Si(100)-(2×1):H (one H on each dimer atom) with 3.4 H per nm² replaced by I, removal of one surface atom as SiI4(g), A = 1.18 nm² per surface cell | r²SCAN+rVV10 (remark: not checked against measurements; an upper bound) | energy of removal at the most favourable site found, using surface ligands where any are needed 7.61 eV